Task: estimate the r2SCAN meta-GGA result for an aluminum-for-hafnium substitution (Al$_{Hf}$) in monoclinic HfO$_2$ (total magnetization (μB): 2 for q = +1, 1 for q = 0) (remark: the same atoms are lower as another defect; one charge would lose its carrier to a band; such energies were too low in their lab check).
Answer: vertical photoluminescence energy for electron capture at charge +1 3.99 eV